r2SCAN ΔSCF run on amorphous multicomponent oxide with In, Ga and Zn cations in a mole ratio of 1:1:2, O atom (neighbours Zn at 1.90 Å (which has 4 O), Zn at 2.17 Å (5 O), In at 2.20 Å (4 O), In at 2.34 Å (6 O); 2.48 Å from the defect) at interstitial H (charge -1; as H on metal; nearest metals Zn at 1.8 Å, In at 1.9 Å, Zn at 2.9 Å, Ga at 3.0 Å and Zn at 3.2 Å) (remark: not checked against measurements; a learned potential made the glass; usually not the lowest form at this charge; without the cell's charged background, about 0.2 eV higher per unit of positive charge) finished: O 1s chemical shift in binding energy, referenced to the average of all O sites in the defect-free film = -0.76 eV